Calculated properties

Compound  Case  Theory  Remark  Result
perovskite SrZrO₃:Sn (6 Sn_Zr per 8 f.u.)  one quasi-random cell, stress-free, space group P21/m, pseudocubic axes a ≤ b ≤ c  PBEsol on r2SCAN+rVV10 geometries  not checked against measurements  mean Born effective charge of Zr along a 5.57 e; mean Born effective charge of Zr along b 5.48 e; mean Born effective charge of Zr along c 6.01 e; mean Born effective charge of O along a -2.40 e; mean Born effective charge of O along b -2.40 e; mean Born effective charge of O along c -2.41 e
Cu(hfac)(cod) adsorbed on Al/Cu-terminated θ-CuAl2(101)  cod: 1,5-cyclooctadiene, hfac: hexafluoroacetylacetonate  rev-vdW-DF2  this method missed its lab check  adsorption energy (negative if bound) -2.43 eV; formation energy (against Cu(s), CH4(g), H2O(g), HF(g) and H2(g)) 15.52 eV